Calculated properties

the aqueous equilibrium [Zn(C2O4)(H2O)4] + C2O4²⁻ ⇌ [Zn(C2O4)2(H2O)]²⁻ + 3 H2O, ligand, in any protonation state: oxalate; DLPNO-CCSD(T)/CBS//B3LYP-D4 plus ωB97M-V/SMD solvation with no outer waters (remark: the same calculation in ωB97M-V/SMD missed its lab check; the method's mean absolute error on like measurements is 9.5 log units); base-10 logarithm of the binding constant K at 25 °C 13.3